{"compound": "MnPtNi2", "space_group": "P4/mmm", "method": "hybrid DFT (HSE06)", "C13 [GPa]": 109.6, "C33 [GPa]": 188.8, "C44 [GPa]": 82.49, "maximum local spin moment [μ_B]": 4.228, "isotropic Poisson ratio (VRH)": 0.316, "speed of sound (longitudinal, polycrystalline) [km s⁻¹]": 4.510}
{"compound": "Y2AuCu", "space_group": "P4/mmm", "method": "hybrid DFT (HSE06)", "C13 [GPa]": 54.89, "C33 [GPa]": 129.7, "C44 [GPa]": 37.96, "isotropic Poisson ratio (VRH)": 0.302, "speed of sound (longitudinal, polycrystalline) [km s⁻¹]": 3.953, "S-wave velocity of the polycrystalline material [km s⁻¹]": 2.104}
{"compound": "InGaAl4P6", "space_group": "P3m1", "method": "DFT (PBEsol)", "C13 [GPa]": 42.87, "C33 [GPa]": 168.6, "C44 [GPa]": 34.23, "isotropic Poisson ratio (VRH)": 0.281, "calculated Vickers hardness (empirical relation) [GPa]": 6.393, "speed of sound (longitudinal, polycrystalline) [km s⁻¹]": 6.664}
{"compound": "Rb2RuClBr5", "space_group": "I4mm", "method": "DFT (PBEsol)", "C13 [GPa]": 11.06, "C33 [GPa]": 19.78, "C44 [GPa]": 8.71, "maximum local spin moment [μ_B]": 1.293, "isotropic Poisson ratio (VRH)": 0.295, "speed of sound (longitudinal, polycrystalline) [km s⁻¹]": 2.289}
{"compound": "LuZnPO", "space_group": "R-3m", "method": "DFT (PBEsol)", "C13 [GPa]": 61.21, "C33 [GPa]": 203.8, "C44 [GPa]": 58.18, "isotropic Poisson ratio (VRH)": 0.269, "speed of sound (longitudinal, polycrystalline) [km s⁻¹]": 5.040, "S-wave velocity of the polycrystalline material [km s⁻¹]": 2.835}
{"compound": "SrPH", "space_group": "R3m", "method": "PBEsol+D3", "C13 [GPa]": 26.77, "C33 [GPa]": 66.80, "C44 [GPa]": 36.22, "isotropic Poisson ratio (VRH)": 0.248, "speed of sound (longitudinal, polycrystalline) [km s⁻¹]": 4.800, "S-wave velocity of the polycrystalline material [km s⁻¹]": 2.776}
{"compound": "Al7PAs6", "space_group": "R3m", "method": "DFT (PBEsol)", "C13 [GPa]": 39.07, "C33 [GPa]": 144.3, "C44 [GPa]": 35.61, "isotropic Poisson ratio (VRH)": 0.269, "calculated Vickers hardness (empirical relation) [GPa]": 6.103, "speed of sound (longitudinal, polycrystalline) [km s⁻¹]": 6.022}
{"compound": "YGe2TaO8", "space_group": "I-4m2", "method": "DFT (PBEsol)", "C13 [GPa]": 131.6, "C33 [GPa]": 452.6, "C44 [GPa]": 78.60, "isotropic Poisson ratio (VRH)": 0.316, "speed of sound (longitudinal, polycrystalline) [km s⁻¹]": 6.998, "S-wave velocity of the polycrystalline material [km s⁻¹]": 3.634}
{"compound": "SrCa2O3", "space_group": "P-3m1", "method": "DFT (LDA)", "C13 [GPa]": 72.52, "C33 [GPa]": 216.5, "C44 [GPa]": 83.63, "isotropic Poisson ratio (VRH)": 0.235, "speed of sound (longitudinal, polycrystalline) [km s⁻¹]": 7.215, "S-wave velocity of the polycrystalline material [km s⁻¹]": 4.246}
{"compound": "Ga4BP5", "space_group": "I-4m2", "method": "DFT (PBEsol)", "C13 [GPa]": 66.17, "C33 [GPa]": 164.9, "C44 [GPa]": 74.13, "isotropic Poisson ratio (VRH)": 0.240, "calculated Vickers hardness (empirical relation) [GPa]": 9.141, "speed of sound (longitudinal, polycrystalline) [km s⁻¹]": 6.603}
{"compound": "Ag2MgGeTe4", "space_group": "I-4", "method": "DFT (r2SCAN)", "C13 [GPa]": 36.54, "C33 [GPa]": 52.68, "C44 [GPa]": 19.10, "isotropic Poisson ratio (VRH)": 0.351, "speed of sound (longitudinal, polycrystalline) [km s⁻¹]": 3.358, "S-wave velocity of the polycrystalline material [km s⁻¹]": 1.611}
{"compound": "LiSbAs2", "space_group": "I-42d", "method": "DFT (PBEsol)", "C13 [GPa]": 30.98, "C33 [GPa]": 50.18, "C44 [GPa]": 11.14, "isotropic Poisson ratio (VRH)": 0.366, "speed of sound (longitudinal, polycrystalline) [km s⁻¹]": 3.242, "S-wave velocity of the polycrystalline material [km s⁻¹]": 1.490}
{"compound": "HfNiGa", "space_group": "I4mm", "method": "DFT (PBEsol)", "C13 [GPa]": 121.8, "C33 [GPa]": 218.1, "C44 [GPa]": 75.36, "isotropically averaged Drude plasma energy [eV]": 4.903, "bare in-plane plasma frequency ωp,ab [eV]": 5.106, "ħω_p,c [eV]": 4.469}
{"compound": "chalcopyrite zinc silicon nitride", "method": "DFT (PBEsol)", "C13 [GPa]": 167.9, "C33 [GPa]": 302.7, "C44 [GPa]": 171.8, "isotropic Poisson ratio (VRH)": 0.261, "speed of sound (longitudinal, polycrystalline) [km s⁻¹]": 8.686, "S-wave velocity of the polycrystalline material [km s⁻¹]": 4.942}
{"compound": "Ga2AlBAs4", "space_group": "P-42m", "method": "DFT (LDA)", "C13 [GPa]": 61.28, "C33 [GPa]": 130.2, "C44 [GPa]": 67.10, "isotropic Poisson ratio (VRH)": 0.244, "calculated Vickers hardness (empirical relation) [GPa]": 8.090, "speed of sound (longitudinal, polycrystalline) [km s⁻¹]": 5.602}
{"compound": "GaAl4P5", "space_group": "I-4", "method": "DFT (PBEsol)", "C13 [GPa]": 65.28, "C33 [GPa]": 129.2, "C44 [GPa]": 60.97, "isotropic Poisson ratio (VRH)": 0.270, "calculated Vickers hardness (empirical relation) [GPa]": 7.104, "speed of sound (longitudinal, polycrystalline) [km s⁻¹]": 7.427}